When Ba₃MoO₆ (space group Fm-3m, #225) is calculated with BEEF-vdW, the computed energy band gap is 2.09 eV.

We ran HSE on sodium tin bromide (space group R3c, #161) and found that its computed energy band gap is 3.06 eV.

We ran DD-r²SCANH on sodium tricyanomethanide (space group R-3c, #167) and found that its computed energy band gap is 6.73 eV.

When Cs2CaSnO4 (space group P21/m) is calculated with r²SCAN, the computed energy band gap is 3.40 eV.